Calculated properties

PET-MAD-S 1.6 (machine-learned potential) gives CdHgAsBr in R3m a mean atomic volume of 31.5 Å³/atom.
PBE+D3(BJ) gives GeMgN2 in No. 156 a mean atomic volume of 12.0 Å³/atom.